{"formula": "monoclinic Ta₂₄Al₅Se₄₉", "sg": "Cm", "xc": "r2SCAN+D4", "formation enthalpy [eV/atom]": -0.9}
{"formula": "triclinic TcZr₃Y₁₁NaO₂₄", "sg": "P1", "xc": "DFT-r2SCAN", "ρ_calc [g/cm³]": 5.01, "energy above the lowest-energy combination of other phases [meV atom⁻¹]": 109, "cohesive energy [eV/atom]": 6.99}
{"formula": "cubic AgCsTe", "sg": "P2₁3", "xc": "DFT-r2SCAN", "average volume per atom [A^3/atom]": 38}
{"formula": "MnFeSi", "sg": "P-62m", "xc": "DFT-r2SCAN", "formation enthalpy [eV/atom]": -0.3}
{"formula": "monoclinic AlPt₃Fe₂", "sg": "P2₁/m", "xc": "DFT-r2SCAN", "bulk modulus B0 [GPa]": 214}
{"formula": "CaMg15Ge16AsN31", "sg": "P1", "xc": "DFT-HSE06", "calculated band gap [eV]": 3.1}
{"formula": "tetragonal GaInCuAgSe₄", "sg": "I4̄", "xc": "r2SCAN+rVV10", "formation enthalpy [eV/atom]": -0.5}
{"formula": "monoclinic Al₁₆HgPb₇Se₁₆S₁₆", "sg": "P2", "xc": "HSEsol", "average volume per atom [A^3/atom]": 24}
{"formula": "CdZnSn2O6", "sg": "R3", "xc": "DFT-r2SCAN", "average volume per atom [A^3/atom]": 12}
{"formula": "Hf32O15N32", "sg": "P1", "xc": "DFT-r2SCAN", "ρ_calc [g/cm³]": 10.49, "energy above the lowest-energy combination of other phases [meV atom⁻¹]": 35, "cohesive energy [eV/atom]": 7.46}
{"formula": "trigonal Mo₆Mg₂CuGdO₁₆", "sg": "P3m1", "xc": "r2SCAN+U", "shear modulus [GPa]": 75, "Young's modulus E [GPa]": 197}
{"formula": "triclinic Ta₃Sn₃Ga₄S₂₀", "sg": "P1", "xc": "DFT-r2SCAN", "average volume per atom [A^3/atom]": 24}
{"formula": "TlCu15Zn8Sn8S32", "sg": "P-4", "xc": "r2SCANh", "ρ_calc [g/cm³]": 4.67, "energy above the lowest-energy combination of other phases [meV atom⁻¹]": 32}
{"formula": "cubic MoHf₃N₄ (100)", "sg": "Pm3̄m", "xc": "DFT-r2SCAN", "E_surf [J m⁻²]": 1.6}
{"formula": "triclinic V₁₂NbIrTi₄Sr₆O₄₈", "sg": "P1̄", "xc": "DFT-HSE06", "calculated band gap [eV]": 2.1}
{"formula": "monoclinic Ra₄Sr₃O₁₂", "sg": "C2/c", "xc": "DFT-HSE06", "calculated smallest valence-to-conduction band separation at the same k-point [eV]": 3.88, "calculated energy gap including spin-orbit interaction [eV]": 3.51, "ρ_calc [g/cm³]": 6.81, "energy above the lowest-energy combination of other phases [meV atom⁻¹]": 78}